1. In vacancy with added H near the amorphous HfO2/amorphous In2O3 interface, a-In2O3 side of interface 1, d = 3.0 Å: TASK (remark: one site in one model; a metastable level in HSE06; the glass itself may hold the carrier; includes a wider rearrangement of the stack; the same calculation in HSE06 missed its lab check) (0/-1) charge transition level above the a-In2O3 VBM 0.32 eV